compound  symmetry  case  functional  remark  result
iridium  Fm-3m, #225  cobalt impurity atom on the (111) facet, unreconstructed stepped (332) slab, type-B close-packed step edge with a triangular microfacet, terraces 12.5 Å across, 8.1 Å of step per Co atom  r2SCAN+rVV10 on rescaled PBEsol geometries  this method missed its lab check; a single point with large forces left, so relaxing it would change the energy  binding energy to the step (from its best terrace site to its best step site, positive if it gathers at steps) 0.43 eV; change in the step energy per length (on moving the Co from the terrace to the step) -52 meV/Å; log10 of the ratio of its best step site's occupancy to its best terrace site's (dilute Boltzmann estimate at 25 °C) 7.2; log10 of the ratio of its best step site's occupancy to its best terrace site's (dilute Boltzmann estimate at 200 °C) 4.6; log10 of the ratio of its best step site's occupancy to its best terrace site's (dilute Boltzmann estimate at 400 °C) 3.2
copper  Fm-3m, #225  atomic iodine adsorbed on the (100) surface, on unreconstructed stepped (9 -1 1) with 11.4 Å terraces and step edges parallel to [011], one I every 7.6 Å along the step direction  r2SCAN+rVV10 on rescaled PBEsol geometries  this method missed its lab check; the binding is too near zero to tell its sign  binding energy to the step (from its best terrace site to its best step site, positive if it gathers at steps) 0.02 eV; change in the step energy per length (on moving the I from the terrace to the step) -3 meV/Å; log10 of the ratio of its best step site's occupancy to its best terrace site's (dilute Boltzmann estimate at 25 °C) 0.3; log10 of the ratio of its best step site's occupancy to its best terrace site's (dilute Boltzmann estimate at 200 °C) 0.2; log10 of the ratio of its best step site's occupancy to its best terrace site's (dilute Boltzmann estimate at 400 °C) 0.1